Relaxed structures from a DFT study of F on O's site next to La on Hf's site in HfO2 (Pca21)

They can include metastable forms and reference structures, such as a clean host or a free molecule. Learned potentials proposed many of the starting structures, and made any amorphous part.

A periodic cell (FHf47LaO95, charge -2), relaxed in r2SCAN:
144
Lattice="-5.2462 -10.0603 5.0588 -5.2462 5.0301 -10.1176 5.2462 -5.0301 -10.1176" pbc="T T T"
Hf -0.167 -1.069 -17.902
O -1.522 -4.957 -16.49
F -1.075 -2.296 -16.468
O -1.377 0.169 -16.503
O -3.317 -2.863 -15.832
Hf -2.485 -6.222 -15.16
La 0.083 -3.667 -15.05
Hf -2.381 -1.123 -15.074
O -3.901 -5.263 -13.902
O -3.885 -0.208 -13.907
O -1.373 0.43 -13.851
O -1.35 -4.969 -13.797
O -4.566 -7.921 -13.38
O -1.926 -7.276 -13.349
O -4.572 -2.892 -13.321
O -1.943 -2.221 -13.338
O 0.753 -2.856 -12.969
Hf -0.209 -1.111 -12.728
Hf -2.805 -8.911 -12.646
Hf -5.437 -6.238 -12.625
Hf -0.176 -6.234 -12.616
Hf -2.827 -3.909 -12.618
Hf 2.47 -3.851 -12.594
Hf -2.843 1.203 -12.626
O -4.037 -10.326 -11.455
O -1.391 -9.854 -11.388
O -4.04 -5.246 -11.363
O 1.201 -5.232 -11.353
O 3.881 -4.834 -11.412
O -4.04 -0.188 -11.386
O -1.414 0.209 -11.371
O -1.419 -4.846 -11.331
O -3.336 -7.937 -10.831
O -5.95 -7.237 -10.801
O -0.707 -7.207 -10.797
O -3.328 -2.875 -10.799
O -5.936 -2.156 -10.824
O -0.714 -2.139 -10.766
O -3.33 2.17 -10.791
O 2.006 -2.935 -10.666
Hf 2.768 -6.192 -10.184
Hf -2.423 -11.213 -10.123
Hf -5.103 -9.032 -10.109
Hf 0.189 -8.898 -10.118
Hf -2.472 -6.233 -10.101
Hf -5.077 -3.849 -10.106
Hf 0.157 -3.83 -10.122
Hf -2.449 -1.172 -10.116
Hf -5.095 1.181 -10.112
O -6.453 -4.829 -8.86
O 4 -4.779 -8.929
O -3.857 -0.176 -8.877
O -1.224 0.196 -8.852
O -3.785 -10.197 -8.845
O -1.188 -9.848 -8.847
O -3.838 -5.22 -8.847
O 1.4 -5.24 -8.849
O -1.22 -4.823 -8.835
O -6.452 0.199 -8.847
O 3.308 -7.203 -8.495
O -1.917 -12.218 -8.302
O -4.554 -7.898 -8.278
O 0.693 -7.89 -8.286
O -1.929 -7.176 -8.281
O -4.554 -2.871 -8.27
O 0.671 -2.878 -8.258
O -7.154 -2.184 -8.321
O -1.948 -2.144 -8.264
O -4.553 2.192 -8.302
O -7.227 -7.101 -8.22
Hf -0.161 -11.216 -7.594
Hf -2.783 -8.869 -7.569
Hf 2.462 -8.835 -7.575
Hf -5.41 -6.215 -7.598
Hf -0.156 -6.179 -7.588
Hf -8.023 -3.873 -7.621
Hf -2.794 -3.853 -7.578
Hf 2.428 -3.862 -7.597
Hf -5.411 -1.158 -7.556
Hf -0.177 -1.166 -7.582
Hf -2.79 1.166 -7.601
O -9.255 -5.229 -6.366
O -3.925 -0.278 -6.372
O -4.013 -10.264 -6.329
O 1.178 -10.238 -6.315
O -1.406 -9.857 -6.32
O -4.022 -5.239 -6.322
O 1.212 -5.197 -6.333
O -6.634 -4.817 -6.328
O -1.405 -4.834 -6.317
O -1.361 0.229 -6.331
O -3.187 2.231 -5.853
O -0.696 -12.208 -5.78
O -5.926 -7.195 -5.765
O -0.701 -7.188 -5.763
O -8.565 -2.873 -5.8
O 1.926 -2.878 -5.755
O -0.701 -2.15 -5.762
O -3.323 -7.903 -5.742
O -3.301 -2.902 -5.721
O -5.933 -2.168 -5.736
Hf 0.185 -13.895 -5.127
Hf -2.463 -11.224 -5.054
Hf -5.08 -8.917 -5.072
Hf -7.663 -6.207 -5.086
Hf -2.453 -6.203 -5.06
Hf -5.075 -3.863 -5.058
Hf 0.162 -3.862 -5.072
Hf -2.468 -1.145 -5.067
Hf 0.167 -8.882 -5.049
O -9.094 -5.216 -3.866
O -3.857 -10.264 -3.798
O -1.241 -9.87 -3.786
O -3.846 -5.246 -3.791
O -6.463 -4.857 -3.801
O -1.23 -4.835 -3.796
O -1.209 0.2 -3.818
O -3.797 -0.247 -3.702
O -7.15 -7.196 -3.266
O 0.688 -2.856 -3.264
O -1.946 -12.202 -3.195
O -4.547 -7.917 -3.226
O -1.93 -7.195 -3.234
O -4.563 -2.897 -3.224
O -1.918 -2.172 -3.232
Hf -0.168 -1.163 -2.566
Hf -2.789 -8.903 -2.531
Hf -5.405 -6.215 -2.535
Hf -0.173 -6.203 -2.534
Hf -2.794 -3.861 -2.546
O -4.008 -10.265 -1.276
O -1.394 -9.872 -1.256
O -4.013 -5.233 -1.262
O -1.408 -4.83 -1.264
O -3.343 -2.86 -0.753
O -3.296 -7.904 -0.709
O -5.88 -7.149 -0.684
O -0.686 -2.149 -0.748
Hf -2.43 -11.258 0.005
Hf -5.065 -8.885 -0.015
Hf -2.44 -6.202 0.009
O -3.841 -10.238 1.232
O -3.812 -5.204 1.276
O -4.539 -7.889 1.823
